Simulation summary

[G₀W₀@r²SCAN (with r²SCAN's spin-orbit coupling added)] Ta3BiO9 [P2_1/m, monoclinic]: calculated least direct gap by G0W0 with spin-orbit coupling = 4.42 eV, calculated excess of the least direct gap over the band gap by G0W0 with spin-orbit coupling = 0.00 eV
[G₀W₀@r²SCAN (with r²SCAN's spin-orbit coupling added)] SbS2 [P2_1, monoclinic]: calculated least direct gap by G0W0 with spin-orbit coupling = 1.94 eV, calculated excess of the least direct gap over the band gap by G0W0 with spin-orbit coupling = 0.04 eV
[G₀W₀@r²SCAN (with r²SCAN's spin-orbit coupling added)] AlIn2As3 [I-4m2, tetragonal]: calculated least direct gap by G0W0 with spin-orbit coupling = 1.12 eV, calculated excess of the least direct gap over the band gap by G0W0 with spin-orbit coupling = 0.00 eV
[G₀W₀@r²SCAN (with r²SCAN's spin-orbit coupling added)] dilead molybdate [C2/m, monoclinic]: calculated least direct gap by G0W0 with spin-orbit coupling = 4.72 eV, calculated excess of the least direct gap over the band gap by G0W0 with spin-orbit coupling = 0.20 eV
[G₀W₀@r²SCAN (with r²SCAN's spin-orbit coupling added)] Zn2Si2As3P [C2, monoclinic]: calculated least direct gap by G0W0 with spin-orbit coupling = 1.90 eV, calculated excess of the least direct gap over the band gap by G0W0 with spin-orbit coupling = 0.00 eV
[G₀W₀@r²SCAN (with r²SCAN's spin-orbit coupling added)] WZnN2 [P6_3/mmc, hexagonal]: calculated least direct gap by G0W0 with spin-orbit coupling = 2.22 eV, calculated excess of the least direct gap over the band gap by G0W0 with spin-orbit coupling = 1.40 eV
[G₀W₀@r²SCAN (with r²SCAN's spin-orbit coupling added)] GaAlSb2 [R3m]: calculated least direct gap by G0W0 with spin-orbit coupling = 0.98 eV, calculated excess of the least direct gap over the band gap by G0W0 with spin-orbit coupling = 0.00 eV
[G₀W₀@r²SCAN (with r²SCAN's spin-orbit coupling added)] ordered Sn0.25Si0.75O2 [P3_221, trigonal]: calculated least direct gap by G0W0 with spin-orbit coupling = 7.33 eV, calculated excess of the least direct gap over the band gap by G0W0 with spin-orbit coupling = 0.07 eV
[G₀W₀@r²SCAN (with r²SCAN's spin-orbit coupling added)] VTaO5 [Pnma, orthorhombic]: calculated least direct gap by G0W0 with spin-orbit coupling = 4.00 eV, calculated excess of the least direct gap over the band gap by G0W0 with spin-orbit coupling = 0.03 eV
[G₀W₀@r²SCAN (with r²SCAN's spin-orbit coupling added)] RaSiO3 [Pm-3m, cubic]: calculated least direct gap by G0W0 with spin-orbit coupling = 2.19 eV, calculated excess of the least direct gap over the band gap by G0W0 with spin-orbit coupling = 0.00 eV
[G₀W₀@r²SCAN] Ti2Sc2O7 [C2/m, monoclinic]: calculated least direct gap by G0W0 with spin-orbit coupling = 6.09 eV, calculated excess of the least direct gap over the band gap by G0W0 with spin-orbit coupling = 0.12 eV
[G₀W₀@r²SCAN (with r²SCAN's spin-orbit coupling added)] Nb2Bi4O11 [P-1, triclinic]: calculated least direct gap by G0W0 with spin-orbit coupling = 3.73 eV, calculated excess of the least direct gap over the band gap by G0W0 with spin-orbit coupling = 0.01 eV
[G₀W₀@r²SCAN (with r²SCAN's spin-orbit coupling added)] TaAlCaO5 [C2/c, monoclinic]: calculated least direct gap by G0W0 with spin-orbit coupling = 6.47 eV, calculated excess of the least direct gap over the band gap by G0W0 with spin-orbit coupling = 0.11 eV
[G₀W₀@r²SCAN (with r²SCAN's spin-orbit coupling added)] Ga7Li2 [Cm, monoclinic]: calculated least direct gap by G0W0 with spin-orbit coupling = 0.82 eV, calculated excess of the least direct gap over the band gap by G0W0 with spin-orbit coupling = 0.53 eV
[G₀W₀@r²SCAN (with r²SCAN's spin-orbit coupling added)] Lu2Ba3O6 [I4/mmm, tetragonal]: calculated least direct gap by G0W0 with spin-orbit coupling = 4.11 eV, calculated excess of the least direct gap over the band gap by G0W0 with spin-orbit coupling = 0.00 eV
[G₀W₀@r²SCAN (with r²SCAN's spin-orbit coupling added)] TiBa3O5 [I4/mcm, tetragonal]: calculated least direct gap by G0W0 with spin-orbit coupling = 4.77 eV, calculated excess of the least direct gap over the band gap by G0W0 with spin-orbit coupling = 0.01 eV
[G₀W₀@r²SCAN (with r²SCAN's spin-orbit coupling added)] ordered Mg0.5Zn0.5S [Pna2_1, orthorhombic]: calculated least direct gap by G0W0 with spin-orbit coupling = 4.62 eV, calculated excess of the least direct gap over the band gap by G0W0 with spin-orbit coupling = 0.00 eV
[G₀W₀@r²SCAN (with r²SCAN's spin-orbit coupling added)] BaSrHfZrO6 [F-43m]: calculated least direct gap by G0W0 with spin-orbit coupling = 5.54 eV, calculated excess of the least direct gap over the band gap by G0W0 with spin-orbit coupling = 0.00 eV
[G₀W₀@r²SCAN] Ti4Li2O9 [P-3c1, trigonal]: calculated least direct gap by G0W0 with spin-orbit coupling = 4.98 eV, calculated excess of the least direct gap over the band gap by G0W0 with spin-orbit coupling = 0.11 eV
[G₀W₀@r²SCAN (with r²SCAN's spin-orbit coupling added)] Ga4GeSb2Te [I-4]: calculated least direct gap by G0W0 with spin-orbit coupling = 0.68 eV, calculated excess of the least direct gap over the band gap by G0W0 with spin-orbit coupling = 0.00 eV
[G₀W₀@r²SCAN (with r²SCAN's spin-orbit coupling added)] BaLa4Ti4O15 [P3c1]: calculated least direct gap by G0W0 with spin-orbit coupling = 4.98 eV, calculated excess of the least direct gap over the band gap by G0W0 with spin-orbit coupling = 0.04 eV
[G₀W₀@r²SCAN (with r²SCAN's spin-orbit coupling added)] AlZnSbTe [R3m, rhombohedral]: calculated least direct gap by G0W0 with spin-orbit coupling = 2.06 eV, calculated excess of the least direct gap over the band gap by G0W0 with spin-orbit coupling = 0.00 eV
[G₀W₀@r²SCAN (with r²SCAN's spin-orbit coupling added)] silver metasilicate [P2_12_12_1, orthorhombic]: calculated least direct gap by G0W0 with spin-orbit coupling = 2.34 eV, calculated excess of the least direct gap over the band gap by G0W0 with spin-orbit coupling = 0.00 eV
[G₀W₀@r²SCAN (with r²SCAN's spin-orbit coupling added)] Mg3CdSe4 [P-43m]: calculated least direct gap by G0W0 with spin-orbit coupling = 3.62 eV, calculated excess of the least direct gap over the band gap by G0W0 with spin-orbit coupling = 0.00 eV
[G₀W₀@r²SCAN (with r²SCAN's spin-orbit coupling added)] In2SiO5 [Pnnm, orthorhombic]: calculated least direct gap by G0W0 with spin-orbit coupling = 4.82 eV, calculated excess of the least direct gap over the band gap by G0W0 with spin-orbit coupling = 0.08 eV
[G₀W₀@r²SCAN (with r²SCAN's spin-orbit coupling added)] In3PTe3 [R3m, rhombohedral]: calculated least direct gap by G0W0 with spin-orbit coupling = 1.56 eV, calculated excess of the least direct gap over the band gap by G0W0 with spin-orbit coupling = 0.00 eV
[G₀W₀@r²SCAN (with r²SCAN's spin-orbit coupling added)] pre-perovskite PTO [I4/m, tetragonal]: calculated least direct gap by G0W0 with spin-orbit coupling = 4.16 eV, calculated excess of the least direct gap over the band gap by G0W0 with spin-orbit coupling = 0.00 eV
[G₀W₀@r²SCAN (with r²SCAN's spin-orbit coupling added)] Hg2CsBr5 [P2_1/m, monoclinic]: calculated least direct gap by G0W0 with spin-orbit coupling = 3.83 eV, calculated excess of the least direct gap over the band gap by G0W0 with spin-orbit coupling = 0.00 eV
[G₀W₀@r²SCAN (with r²SCAN's spin-orbit coupling added)] orthorhombic calcium bismuth tantalate: calculated least direct gap by G0W0 with spin-orbit coupling = 4.66 eV, calculated excess of the least direct gap over the band gap by G0W0 with spin-orbit coupling = 0.03 eV
[G₀W₀@r²SCAN (with r²SCAN's spin-orbit coupling added)] BiInTa2O8 [P-1]: calculated least direct gap by G0W0 with spin-orbit coupling = 4.70 eV, calculated excess of the least direct gap over the band gap by G0W0 with spin-orbit coupling = 0.00 eV
[G₀W₀@r²SCAN (with r²SCAN's spin-orbit coupling added)] ScBiO4 [P2/c, monoclinic]: calculated least direct gap by G0W0 with spin-orbit coupling = 3.04 eV, calculated excess of the least direct gap over the band gap by G0W0 with spin-orbit coupling = 0.06 eV
[G₀W₀@r²SCAN (with r²SCAN's spin-orbit coupling added)] Ti2HfN4 [Fd-3m, cubic]: calculated least direct gap by G0W0 with spin-orbit coupling = 1.49 eV, calculated excess of the least direct gap over the band gap by G0W0 with spin-orbit coupling = 0.30 eV